DFT results

When Li₃Y(BO₃)₂ [P2₁/c, monoclinic] (T = 600 K) is calculated with r²SCAN, the median mean free path (MFP) of heat-conducting phonons is 9.4 nm, the median vg of heat-carrying phonons is 3.4 km s⁻¹ and the τ_median of heat-conducting phonons is 2.6 ps.

When BaRhAsO₆ [P312, trigonal] (T = 300 K) is calculated with r²SCAN, the median mean free path (MFP) of heat-conducting phonons is 23 nm, the median vg of heat-carrying phonons is 2.6 km s⁻¹ and the τ_median of heat-conducting phonons is 10 ps.

We ran r2SCAN+U on MnScO₃ [P2₁/c, monoclinic] (T = 300 K) and found that its median mean free path (MFP) of heat-conducting phonons is 2.3 nm, its median vg of heat-carrying phonons is 2.8 km s⁻¹ and its τ_median of heat-conducting phonons is 0.91 ps.

When scheelite-type ScVO₄ (T = 300 K) is calculated with r²SCAN, the median mean free path (MFP) of heat-conducting phonons is 7.6 nm, the median vg of heat-carrying phonons is 3.5 km s⁻¹ and the τ_median of heat-conducting phonons is 2.0 ps.

We ran r²SCAN on Na₅NpO₆ [C2/m, monoclinic] (T = 300 K) and found that its median mean free path (MFP) of heat-conducting phonons is 14 nm, its median vg of heat-carrying phonons is 2.9 km s⁻¹ and its τ_median of heat-conducting phonons is 5.8 ps.

When orthorhombic CaTa₂O₆ (T = 300 K) is calculated with r²SCAN, the median mean free path (MFP) of heat-conducting phonons is 24 nm, the median vg of heat-carrying phonons is 2.9 km s⁻¹ and the τ_median of heat-conducting phonons is 6.8 ps.

We ran r2SCAN+rVV10 on BaAgAuGeSe₄ [C2, monoclinic] (T = 300 K) and found that its median mean free path (MFP) of heat-conducting phonons is 10 nm, its median vg of heat-carrying phonons is 1.3 km s⁻¹ and its τ_median of heat-conducting phonons is 7.6 ps.

We ran r2SCAN+U on CaNiRuO₆ [C2, monoclinic] (T = 600 K) and found that its median mean free path (MFP) of heat-conducting phonons is 7.7 nm, its median vg of heat-carrying phonons is 3.1 km s⁻¹ and its τ_median of heat-conducting phonons is 2.2 ps.